Computed values

MnCoAl5 (Cmcm); r2SCAN; mean atomic volume 14 Å^3/atom
ordered CdTe0.2S0.8 (I-4m2); r2SCAN; calculated band gap E_g 0.9 eV [experiment: CdTe0.2S0.8 (alloy): optical gap 2.0 eV (film, direct allowed transition, Tauc plot)]
(0001) MnCo2Ga4 surface (R-3m); r2SCAN; surface energy γ 1.6 J/m2
RbZr5Te8 (C2/m); r2SCAN+rVV10; modulus of rigidity (G) 25 GPa; Young modulus 62 GPa